First-principles data

Q: What does DD-PBE0 on HSE06 geometries give for N_B in c-boron nitride (charge +1, spin 1/2, about C3v symmetry, nucleus: B with 4 N at 1.54 to 1.57 Å, 4.22 Å from the atom with the most spin, mean of 3 alike)?
A: The isotropic ¹¹B hyperfine coupling a is 5.64 MHz, the axial ¹¹B hyperfine coupling b (A∥ = a + 2b) is 0.91 MHz, the quadrupole coupling eQVzz/h of ¹¹B is 0.57 MHz and the net spin on the atom (in its Voronoi cell) is 0.006 electrons.